First-principles data

Calculations on tetragonal V<sub>6</sub>ON<sub>5</sub> (I4/mmm, #139) (lattice fixed to that of Nb<sub>6</sub>ON<sub>5</sub>) with PBEsol+DMFT yield a largest lasting moment of a d shell in the paramagnet of 0.530 μB, a largest instantaneous moment of a d shell of 1.880 μB and a mass enhancement of the quasiparticles of 1.584. With MACE-MPA-0 (machine-learned potential), we obtain for tetragonal Nb<sub>8</sub>Ta (I4/mmm, #139) an energy of formation of 0.00 eV/atom. With mBEEF, we obtain for orthorhombic TaNbMn (Imma, #74) (magnetic ordering: ferromagnetic) a density of states within about 0.4 eV of the Fermi level of 0.827 states/eV per atom, a spin polarisation near the Fermi level of 18.40 % and a largest spin moment on one atom of 1.667 μB. Calculations on orthorhombic Si<sub>5</sub>Ge<sub>4</sub>Sn (Imm2, #44) (2 GPa) with GFN1-xTB (tight binding) yield a volume of 23.2 Å³/atom. With DFT (r2SCAN), we obtain for orthorhombic Mn<sub>3</sub>Al<sub>2</sub>Si (Cmmm, #65) a lattice constant a of 3.760 Å, a lattice constant b of 11.26 Å, a lattice constant c of 3.604 Å, a density of 5.373 g/cm³ and a mean distance to the nearest neighbour of 2.584 Å. Calculations on orthorhombic Ge<sub>2</sub>N<sub>2</sub>O (Cmc2<sub>1</sub>, #36) with rMGGAC (remark: doubtful) yield a hole mass (harmonic mean over directions) of 1.489 m_e. Calculations on cubic PuAl<sub>3</sub> (Pm-3m, #221) (under biaxial strain of +1.5% in the (001) plane) with MACE-MPA-0 (machine-learned potential) yield a highest zone-centre vibration of the computed cell of 230.8 cm⁻¹, an energy relative to the unstrained cell of 4.181 meV/atom and a mean in-plane stress, positive in tension of 2.219 GPa. Calculations on orthorhombic TaRuNiPt (Pmmm, #47) with DFT (r2SCAN) yield a volume of 14.1 Å³/atom. Calculations on Ag3GeF7 (R3m) (-1.5% uniaxial strain along [11-20]) with GW (G0W0@HSE06) yield a calculated smallest direct gap of 4.057 eV. Calculations on monoclinic In<sub>2</sub>ScB<sub>2</sub>N<sub>5</sub> (Cm, #8) with PET-MAD-S 1.6 (machine-learned potential) yield a volume of 10.6 Å³/atom. Calculations on monoclinic CoPd<sub>2</sub> (C2/m, #12) (magnetic moments reversed on every other (010) plane) with PBEsol+SOC (remark: doubtful: it includes the strain energy of another functional's geometry) yield an energy relative to the ferromagnetic start of 199.2 meV per Co atom. Calculations on tetragonal MgNi<sub>6</sub>Ga (P4/mmm, #123) (lattice fixed to that of MgPt<sub>6</sub>Ga) with PBEsol+DMFT yield a calculated band gap of 0.00 eV. Calculations on orthorhombic ScWO<sub>4</sub> (Cmmm, #65) with DFT (r2SCAN) yield a lattice constant a of 6.654 Å, a lattice constant b of 6.939 Å, a lattice constant c of 3.009 Å, a density of 6.998 g/cm³ and a mean distance to the nearest neighbour of 1.971 Å. Calculations on rhombohedral Cr<sub>5</sub>Ga<sub>2</sub>C<sub>3</sub> (R-3m, #166) (12 GPa) with r2SCAN-L yield a calculated band gap of 0.00 eV. Calculations on hexagonal vanadium-gallium (P6<sub>3</sub>/mmc, #194) with MACE-MPA-0 (machine-learned potential) yield a volume of 13.8 Å³/atom. With hybrid DFT (HSE06), we obtain for cubic WPt<sub>7</sub> (Fm-3m, #225) a Poisson's ratio (Hill average) of 0.393, a longitudinal speed of sound in a polycrystal of 4.246 km/s, a transverse speed of sound in a polycrystal of 1.784 km/s and an elastic Debye temperature of 242.7 K. Calculations on Zr2W3TiC6 (P4mm) (+2% biaxial strain in the (100) plane) with PBEsol+DMFT yield a largest lasting moment of a d shell in the paramagnet of 0.077 μB, a largest instantaneous moment of a d shell of 1.517 μB and a mass enhancement of the quasiparticles of 1.015. With BEEF-vdW, we obtain for tetragonal Ag<sub>12</sub>Sn<sub>2</sub>BiPb (I4/mmm, #139) a calculated band gap of 0.00 eV. With DFT-PBEsol, we obtain for orthorhombic Fe<sub>3</sub>Ir<sub>2</sub>PdNi<sub>6</sub> (Pmm2, #25) (under biaxial strain of +1.2% in the (001) plane) a volume of 11.8 Å³/atom. With DFT-PBEsol, we obtain for monoclinic Y<sub>3</sub>Co<sub>2</sub>Sn<sub>3</sub> (C2/m, #12) a density of states within about 0.2 eV of the Fermi level of 0.658 states/eV per atom. Calculations on orthorhombic Ti<sub>3</sub>C (Cmcm, #63) with DFT-PBEsol yield a density of states within about 0.2 eV of the Fermi level of 0.910 states/eV per atom. Calculations on orthorhombic ruthenium(III) oxide (Cmcm, #63) with DFT-PBEsol yield a volume of 10.3 Å³/atom. Calculations on Mg3Bi2S2Cl8 (C2/m) with PBEsol+D3(BJ) (remark: doubtful) yield a hole mass (harmonic mean over directions) of 1.991 m_e. Calculations on tetragonal Mn<sub>2</sub>Ta<sub>2</sub>CSi<sub>2</sub> (I4/mmm, #139) with HSEsol (remark: doubtful; without LO-TO splitting) yield a top optical phonon of 817 cm-1. Calculations on orthorhombic CuZnO<sub>2</sub> (Pmmn, #59) with DFT-PBEsol yield a volume of 9.5 Å³/atom. Calculations on monoclinic Cd<sub>3</sub>HgSe<sub>4</sub> (Pm, #6) (under biaxial strain of -2.4% in the (100) plane) with PBE0 yield a calculated smallest direct gap of 1.719 eV. Calculations on monoclinic Lu<sub>2</sub>TaNbO<sub>8</sub> (P2, #3) with SevenNet-0 (machine-learned potential) (remark: doubtful: it relaxed to a cell whose proportions differ from the given one's by over 8%) yield a volume of 12.6 Å³/atom. With DFT (r2SCAN), we obtain for HfSi (P63/mmc) a bulk modulus of 94 GPa. Calculations on Li2GeO3 (Cc) with SevenNet-l3i5 (machine-learned potential) yield a shear modulus (Hill average) of 36.68 GPa, a Young's modulus (Hill average) of 92.98 GPa, a Poisson's ratio (Hill average) of 0.267, a longitudinal speed of sound in a polycrystal of 5.858 km/s, a transverse speed of sound in a polycrystal of 3.301 km/s and an elastic Debye temperature of 490.8 K. Calculations on Mg2Cd2S3Te (R3m) with DFT-PBEsol yield a lowest optical phonon at the zone centre (negative if imaginary) of 31.67 cm⁻¹. With DFT (r2SCAN), we obtain for NiAgPd2In2 (P3m1) (-1% biaxial strain in the (11-20) plane) a strain normal to the (11-20) plane of 0.934 %. Calculations on Ta3O8 (Pmma) (-0.75% uniaxial strain along [010]) with r2SCAN+SOC yield a density of states within about 0.4 eV of the Fermi level of 0.407 states/eV per atom.